DFT results

With PBEsol, we obtain for the BeGePAs(112̄0) surface in R3m, No. 160 (thickness t = 3.8 Å) an electron affinity (EA) of 4.45 eV.
Calculations on AgAl in R3̄m, No. 166 with PBE yield a DOS within ~0.2 eV of EF of 0.346 states/eV per atom.
With PBEsol, we obtain for germanium at the silicon position (Ge_Si) (next to 1 Mo, 5 Si and 4 W) in ordered W₀.₅Mo₀.₅Si₂ in Cmme, No. 67 (with 12.5% germanium) a cell parameter a of 4.543 Å, a unit-cell parameter b of 7.866 Å, a c-axis lattice parameter of 9.088 Å, an average distance from the dopant site to its 10 nearest neighbors of 2.636 Å and a volume change per atom of 1.455 %.
With PBE+D3(BJ), we obtain for a neutral N vacancy (site 2 of 8) in Si5GeN8 in Pm (28-atom cell, from the pure elements) (remark: doubtful: it includes the strain energy of another functional's geometry) an E_f of 5.24 eV.
Calculations on rhombohedral Bi in R-3m with r2SCAN+rVV10 (remark: doubtful) yield a DOS within ~0.4 eV of EF of 0.137 states/eV per atom.
Calculations on alpha-magnesium hydride in P4₂/mnm, No. 136 with PBE yield a theoretical Eg of 3.71 eV.
With PBE, we obtain for the VMnP(100) surface in P4/nmm, No. 129 (thickness t = 6.9 Å) (remark: doubtful) a surface formation energy of 2.09 J/m2.
With PBEsol, we obtain for the neutral niobium vacancy (V_Nb) in a sheet of PdNb₂S₆ (27-atom supercell, referenced to the pure elements) an E_f of 6.27 eV.
With HSE06@PBE, we obtain for the neutral oxygen vacancy (V_O) (next to 2 Cd, 1 Mg and 1 Zn) in MgCdZnO₃ in Cm, No. 8 (36-atom simulation cell) a theoretical maximum gap around the Fermi energy of 2.301 eV and a theoretical gap between the highest occupied and lowest unoccupied levels of 2.301 eV.
With MEAM (force field), we obtain for MnFe₂Ni₃ in P2/m, No. 10 an incompressibility of 172 GPa.
Calculations on ordered Ta₀.₅Nb₀.₅C in P4/mmm, No. 123 with PBE (remark: doubtful) yield a DOS within ~0.4 eV of EF of 0.339 states/eV per atom.
Calculations on the Al₂Cu(112̄0) surface in P3̄m1, No. 164 (thickness t = 5.7 Å) with LDA (remark: doubtful: it includes the strain energy of another functional's geometry) yield a surface formation energy of 1.27 J/m2.